DFT results

| Crystal | Symmetry | System | Theory | Remark | ⁹¹Zr principal hyperfine coupling constant of smallest magnitude [MHz] | ⁹¹Zr principal hyperfine coupling constant of intermediate magnitude [MHz] | A(⁹¹Zr) principal value (largest in magnitude) [MHz] |
|---|---|---|---|---|---|---|---|
| monoclinic O2Zr | - | vacancy-Ca pair (VO–CaZr), charge -1, spin 1/2, on the O site with 3 Zr at a mean 2.09 Å, about C1 symmetry, nucleus: Zr with 6 O at 2.05 to 2.27 Å, 3.48 Å from the atom with the most spin | DFT-HSE06 | hardly checked against measurements for such a metal; much of the isotropic part may be the PAW potential's error; the isotropic part is numerically unsure by about 3 MHz; the orbital term is left out, and may be large; the isotropic part lacks core polarization | -32.8 | -40.3 | -73.0 |
| HfZrO4 | Pc | Al on Zr's site next to Y on Hf's site, polar orthorhombic phase, Hf and Zr in alternate (001) planes, charge -1, spin 1/2, about C1 symmetry, nucleus: Zr with 7 O at 2.03 to 2.31 Å, 4.67 Å from the atom with the most spin | DFT-HSE06 | this charge is never the stable one; the isotropic part is numerically unsure by about 3 MHz; the isotropic part lacks core polarization | -1.89 | -1.94 | -4.28 |